Task: estimate the HSE06 result for the vacancy-Ga pair (V_In–Ga_In) in cubic In2O3 (minimum-energy configuration at every charge state) (remark: its two charges lie on unlike sites or axes; not checked against measurements).
Answer: transition level ε(-/3-) measured from the VBM 2.25 eV